Calculated properties

1. orthorhombic Ta3N5 (space group No. 63): rev-vdW-DF2 (remark: not checked against measurements) ΔfH at T = 298 K, harmonic, referenced to Ta(s) + N2(g) at p(N2) = 1 bar -1.163 eV per atom
2. gaseous RhClBr2⁻, quartet, anion of: dibromochlororhodium: PBE0-D3(BJ)//ωB97X-D3(BJ) (remark: a ground state's spin is unsure) electronic energy difference E(doublet) − E(quartet) 0.12 eV